Computed values

- adsorbate-free Mo(110), surface Mo atom (bonded to 10 Mo, and to 2 O and Ru of the adsorbate; 0.2 Å above the adsorbate-free surface's top heavy atom) beside reacted RuO4 (split into ORu (on Mo) and 3 × O (on Mo)), adsorbed at a surface density of 0.89 × 10¹⁴ per cm²: r2SCAN ΔSCF on r2SCAN+rVV10 geometries (remark: its lab check passed, but had no case like this; other products may be lower) core-level Mo 3d5/2 binding energy (from the Fermi level, calibrated to one measured line) 228.22 eV, core-level Mo 3d5/2 binding-energy shift (relative to the substrate's own line) 0.32 eV, initial-state part of the Mo 3d5/2 shift (relative to the substrate's own line) 0.47 eV, final-state (screening) part of the Mo 3d5/2 shift (relative to the substrate's own line) -0.15 eV
- gaseous methoxo(methyl)bis(methylcyclopentadienyl)hafnium (Hf(MeCp)2Me(OMe)), O atom (bonded to C and Hf), in the isolated-molecule limit: RPBE ΔSCF on r2SCAN+rVV10 geometries (remark: its lab check passed, but lacked some of these elements) core-level O 1s binding energy (from the vacuum level, calibrated to one measured line) 536.34 eV, core-level O 1s binding-energy shift (relative to O bonded to 2 H in gaseous H2O) -3.56 eV
- amorphous In-Ga-Zn-O (In:Ga:Zn = 3:1:1), In atom (bonded to 6 O; 2.50 Å from the defect) at an O vacancy holding two H (charge +2; as one H on metal and a hydroxyl; the missing O was bonded to 3 In; nearest metals In at 1.8 Å, In at 2.5 Å, In at 2.7 Å, Zn at 3.3 Å and In at 3.5 Å): HSE06 on r2SCAN geometries (remark: such values missed their lab check, which had only other elements; a learned potential made the glass) quadrupole coupling C_Q of ¹¹⁵In -316 MHz
- aluminum adatom on a (111)-oriented, Al-terminated surface of CsCl-structure OsAl, most stable termination, unreconstructed: RPBE (remark: not checked against measurements; this ideal face wouldn't be stable in equilibrium; uses lower magnetic states in which it wasn't relaxed) effective formation energy (against the bulk, stoichiometric crystal at 300 °C) -0.81 eV
- hydroxylated monoclinic HfO2 (-111) facet with 2.3 terminal OH and 2.3 μ-OH groups per nm², C atom (bonded to 3 H and C) of intact adsorbed Si(nPr)Cl3, adsorbed at a surface density of 0.76 × 10¹⁴ per cm²: r2SCAN on r2SCAN+rVV10 geometries (remark: at best metastable, as a reacted form is lower) Bader charge of C (ground state) 0.04 e, Bader charge of C (with the core hole, counting its charge) -1.08 e, adsorbate's gain of Bader electrons with the core hole (which overstates the charge transfer) 0.08
- tetragonal (P4mm) PbTiO3(001) sandwiched between short-circuited Pt(001) electrodes, 17 cation planes thick, ending in TiO2, fcc Pt strained to fit the film, abrupt single-domain model, with Zr in place of all the outermost cations at its top interface, polarized away from the top interface: HSE06 band edges on the r2SCAN+rVV10 line-up (remark: this method missed its lab check) electron barrier (interface that the polarization points away from) 0.98 eV, electron barrier (interface that the polarization points toward) 1.01 eV, hole barrier (interface that the polarization points away from) 1.96 eV, hole barrier (interface that the polarization points toward) 1.93 eV
- gas-phase dissociation AlH(NMe2)⁻ → Al(NMe2) + H⁻: ωB97M-V//ωB97X-D3(BJ) (remark: not checked against measurements) dissociation energy at 0 K 2.00 eV
- amorphous Al2O3 with 7.2 OH per nm², carrying the product of Ru(dmbd)(CO)3 → Ru(dmbd)(CO)2* + CO, reaction Ru(dmbd)(CO)2* + H2 → Ru(dmbd)(CO)(H2)* + CO (with the co-reactant's H-H bond parted), 1.11 nm² cell, gas at 10 Pa: transition-state theory on ωB97M-V//r2SCAN+rVV10 (remark: not checked against measurements; one patch of a glass that a learned potential made; the slab has a lower form; with estimated vibrations) log10 of the rate constant of the reaction from the adsorbed state in s⁻¹ (250 °C) -3.9
- amorphous In-Ga-Zn-O (In:Ga:Zn = 4:1:1), O atom (bonded to 3 In and 1 Zn; 3.83 Å from the defect) at an O vacancy holding two H (charge +2; as one H on metal and a hydroxyl; the missing O was bonded to 2 In, 1 Ga and 1 Zn; nearest metals In at 1.6 Å, Ga at 2.4 Å, In at 2.5 Å, Zn at 2.8 Å and In at 3.7 Å): DFT-r2SCAN (remark: such values missed their lab check; a learned potential made the glass; the sign means little, as η is near 1) quadrupole coupling C_Q of ¹⁷O -1.64 MHz, field-gradient asymmetry η 0.94
- RhCl(PF3)···HI precursor complex on the gas-phase oxidative-addition pathway to RhHClI(PF3), triplet state: ωB97M-V//ωB97X-D3(BJ) (remark: not checked against measurements) enthalpy at 298 K relative to the separated reactants -49.7 kJ/mol
- H interstitial in amorphous In-Ga-Zn-O (In:Ga:Zn = 3:2:1), N = 174 atoms, sample 3: DFT-HSE06 (remark: a learned potential made the glass; the activation energy is too high, to judge by measurements) long-range migration barrier from the deepest site (charge +1) 1.47 eV
- RuAl (Pm-3m), isolated [100] nanowire with a diameter of 0.58 nm, made, 6 atoms per unit cell, composition Al3Ru3, T = 300 K, transport along the wire axis: PBEsol on rescaled r2SCAN geometries (remark: not checked against measurements) ballistic conductance 5.52 G₀, ballistic conductance per cross-sectional area 1.61 ×10¹⁵ S/m², ratio to the bulk's ballistic conductance per area 1.26, ratio to the bulk's conductivity (at the same constant relaxation time) 0.897, share of the ballistic conductance in the majority spin channel 37 %
- N occupying the oxygen site in amorphous 2:1:2 In-Ga-Zn oxide, where the host O had one 1.90 Å bond to Ga and two bonds to In of 2.04 and 2.11 Å: DD-PBE0 (remark: a learned potential made the glass; not checked against measurements, and a related check on crystals missed; one site in one model) transition level below conduction band (+1/-1) 1.31 eV, transition level above valence band (+1/-1) 1.76 eV
- contact between (111)-oriented fcc Ir and (110)-oriented CsCl-type RuAl, listed bottom to top, 15:8 surface-cell match, strain ≤ 1.7%, close-packed rows parallel: PBEsol + Landauer transport (remark: the same calculation in r2SCAN missed its lab check on sharp joins of pure metals; an idealized interface) specific resistance 1.05 fΩ m², mean electron reflection probability (incident from the lower Ir) 68.3 %, mean electron reflection probability (incident from the upper RuAl) 56.6 %, Landauer conductance per area 0.5945 ×10¹⁵ S/m²
- SiO2 on Si0.75Ge0.25(110) strained to Si, Ge atom (bonded to 4 Si at 2.38 to 2.40 Å; 8.5 Å into the Si0.75Ge0.25 from the interface) in a stack: r2SCAN ΔSCF on HSE06 geometries (remark: atoms' shifts narrowly missed their lab check; one small model of the interface) core-level Ge 2p binding-energy shift (relative to the mean line inside the Si0.75Ge0.25) 0.00 eV
- reactant complex of the gas-phase protolysis Ru(EtCp)2 + HCOOH → Ru(EtCp)(HCOO) + EtCpH, singlet; EtCpH: 1-ethylcyclopentadiene: PBE0-D3(BJ)//ωB97X-D3(BJ) (remark: not checked against measurements) enthalpy at 298 K relative to the separated reactants -32.0 kJ/mol
- Cl–Xe pair (neutral atoms, isolated), lowest electronic state found, unrestricted calculation: scalar-relativistic r2SCAN expectation value of S² (1.2 Å apart) 0.75, expectation value of S² (1.3 Å apart) 0.75, expectation value of S² (1.4 Å apart) 0.75, expectation value of S² (1.5 Å apart) 0.75, expectation value of S² (1.6 Å apart) 0.75, expectation value of S² (1.8 Å apart) 0.75
- an O vacancy near the interface of amorphous Al2O3 on amorphous InGaZn4O7, 4.1 Å into the amorphous Al2O3 from interface 1, at a site bonded to 3 Al: DFT-HSE06 (remark: one site in one model) net spin moment (charge state 0) 0.00 μB, shortest distance across the vacancy, Al-Al (charge state 0) 2.60 Å
- H interstitial in amorphous In-Ga-Zn-O (In:Ga:Zn = 5:1:6), N = 162 atoms, sample 7: DFT-HSE06 (remark: a learned potential made the glass; the activation energy is too high, to judge by measurements) long-range migration barrier from the deepest site (charge +1) 1.22 eV
- amorphous WO3 with an OH density of 4.1 nm⁻², as a model of native W oxide, reaction O-H* + MoO2Cl2 → O-MoO2Cl* + HCl at a full inhibitor layer of (dimethylamino)trimethylsilane (bound by SiMe3(NMe2) + H* → SiC3H9* + C2H7N; 2.7 per nm²), less one molecule per cell,, 1.46 nm² slab cell, gas phase at 10 Pa: transition-state theory on rev-vdW-DF2//r2SCAN+rVV10 (remark: not checked against measurements; one patch of a glass that a learned potential made; with estimated vibrations) Arrhenius activation energy of the reaction from the adsorbed state (400 °C) 1.39 eV, log10 of the rate constant of the reaction from the adsorbed state in s⁻¹ (400 °C) 2.8, log10 of the reverse rate constant in s⁻¹ (400 °C) 9.8, log10 of the reaction probability per collision (400 °C) -10.9
- a-InGaO (In:Ga = 2:1), Ga atom (neighbours O at 1.81, 1.83, 1.85 and 1.88 Å; nearest metal In at 3.20 Å; 3.94 Å from the defect) at an O vacancy (charge +2; the missing O was bonded to 3 In and 1 Ga; nearest metals Ga at 2.1 Å, In at 2.4 Å, In at 2.6 Å, Ga at 3.2 Å and In at 3.3 Å): HSE06 on r2SCAN geometries (remark: such values missed their lab check; a learned potential made the glass) quadrupole coupling C_Q of ⁷¹Ga -11.5 MHz, field-gradient asymmetry η 0.50
- gas-phase reaction SiCl3(acac) → SiCl3 + acac, acac: acetylacetonato: a collision-limit estimate on ωB97M(2)//PBE0-D3(BJ) (remark: not checked against measurements) log10 of an upper bound on the high-pressure rate constant in s⁻¹ (200 °C) -24.4, log10 of an upper bound on the high-pressure rate constant in s⁻¹ (300 °C) -16.5, log10 of an upper bound on the high-pressure rate constant in s⁻¹ (400 °C) -11.0
- dissociation of adsorbed SiBrCl2 into SiCl2* and Br* on Si-terminated C54 TiSi2(111): harmonic transition-state theory on optB88-vdW//rev-vdW-DF2 (remark: the same calculation in rev-vdW-DF2 missed its lab check on barriers) log10 of the forward rate constant in s⁻¹ (200 °C) 11.2, log10 of the forward rate constant in s⁻¹ (300 °C) 11.4, log10 of the forward rate constant in s⁻¹ (400 °C) 11.6, log10 of the backward rate constant in s⁻¹ (300 °C, per site at unit coverages) 11.0
- beta-Si3N4, As incorporated on the Si sublattice (AsSi), ground-state configuration in each charge state: DFT-HSE06 (remark: not checked against measurements) relaxation volume (charge +1, Fermi level at the valence band top) 2.4 Å³, relaxation volume (charge +1, Fermi level at the conduction band bottom) 4.6 Å³, slope of the formation energy with tensile biaxial strain in the (001) plane (charge +1, Fermi level at the valence band top) -73 meV/%, slope of the formation energy with tensile strain under uniaxial stress along [100] (charge +1, Fermi level at the valence band top, minimum over orientations) -25 meV/%, slope of the formation energy with tensile strain under uniaxial stress along [100] (charge +1, Fermi level at the valence band top, maximum over orientations) -15 meV/%